Within hybrid DFT (HSE06), a complex of a gallium atom occupying a silicon lattice site and a silicon antisite on the carbon site in 4H-carborundum (4H polytype, charge 0, spin 1/2, on the hexagonal site of Si and the quasi-cubic site of C, about Cs symmetry, nucleus: C with 4 Si at 1.86 to 1.89 Å, 6.19 Å from the atom with the most spin, mean of 2 alike) is found to have a principal ¹³C hyperfine coupling constant of smallest magnitude of 3.26 MHz, a middle principal component of the carbon-13 HFC tensor (ordered by magnitude) of 3.32 MHz, an A(¹³C) principal value (largest in magnitude) of 12.8 MHz and a core contribution to A_iso(¹³C) of -3.51 MHz.
A complex of a substitutional germanium impurity and a single vacancy in cubic diamond (carbon) (charge -1, spin 1/2, about C2h symmetry, nucleus: C with 4 C at 1.52 to 1.56 Å, 1.52 Å from the atom with the most spin, mean of 4 alike) was studied in hybrid DFT (HSE06), where its principal ¹³C hyperfine coupling constant of smallest magnitude equals -4.30 MHz, its middle principal component of the carbon-13 HFC tensor (ordered by magnitude) equals -8.54 MHz, its A(¹³C) principal value (largest in magnitude) equals -9.40 MHz and its core contribution to A_iso(¹³C) equals -0.81 MHz.